{"formula": "Zn₃NiZr₄", "sg": "P4/mmm, #123", "xc": "hybrid DFT (HSE06)", "density of states within about 0.4 eV of the Fermi level [states/eV per atom]": 0.619}
{"formula": "W₃NbSe₅Te₃", "sg": "P3m1, #156", "case": "neutral Li at an interstitial site, 36-atom host supercell", "xc": "r²SCAN+rVV10", "density of states within about 0.4 eV of the Fermi level [states/eV per atom]": 0.312}
{"formula": "AlY₄S₃", "sg": "Cmmm, #65", "case": "neutral missing Y atom (next to 2 Al and 4 S), 32-atom host supercell", "xc": "HISS", "density of states within about 0.4 eV of the Fermi level [states/eV per atom]": 0.255}
{"formula": "Zn₈Cu₃Ca₃", "sg": "C2/m, #12", "case": "Mg atom occupying a Zn lattice site (5-fold site), site fraction 1/16", "xc": "BEEF-vdW", "density of states within about 0.4 eV of the Fermi level [states/eV per atom]": 0.441}
{"formula": "Hf₈C₃N₂", "sg": "C2/m, #12", "case": "Se atom occupying a C lattice site (site 2 of 2), site fraction 1/6", "xc": "HISS", "density of states within about 0.4 eV of the Fermi level [states/eV per atom]": 0.357}
{"formula": "NbS", "sg": "P3m1, #156", "case": "Sn atom occupying a Nb lattice site, site fraction 1/18", "xc": "SCAN+rVV10", "density of states within about 0.4 eV of the Fermi level [states/eV per atom]": 0.603}
{"formula": "MoN", "sg": "P63/mmc", "xc": "DFT (PBEsol)", "density of states within about 0.4 eV of the Fermi level [states/eV per atom]": 0.432}
{"formula": "Zn₃MgCa₂Sr₂", "sg": "Fmmm, #69", "xc": "WC", "density of states within about 0.4 eV of the Fermi level [states/eV per atom]": 0.742}
{"formula": "InAg₅Ca", "sg": "I4̄m2, #119", "xc": "DFT-LDA", "density of states within about 0.4 eV of the Fermi level [states/eV per atom]": 0.379}
{"formula": "α-FeSi₂", "xc": "TM", "density of states within about 0.4 eV of the Fermi level [states/eV per atom]": 0.391}
{"formula": "FeV₄Ge₃", "sg": "C2/c, #15", "xc": "DFT (PBEsol)", "density of states within about 0.4 eV of the Fermi level [states/eV per atom]": 0.869, "spin polarisation near the Fermi level [%]": -1.62, "largest spin moment on one atom [μB]": 1.768}
{"formula": "BaPt3Ni2", "sg": "P6/mmm", "case": "neutral Pt-on-Ni antisite, 36-atom cell", "xc": "DFT (PBEsol)", "density of states within about 0.4 eV of the Fermi level [states/eV per atom]": 1.001}